First-principles data

Crystal  Space group  Case  Functional  Volume [Å3/atom]
In₄GaSb₂As₃  No. 8  -  DFT-PBEsol  29.5
In₅GaSb₆  No. 21  +2% biaxial strain in the (010) plane  DFT-PBEsol  34.2
Sc4PtNi2Al  R-3m  -1% biaxial strain in the (0001) plane  DFT-HSE06  17.1
ScPd₂Cd  No. 225  -  DFT-HSE06  17.5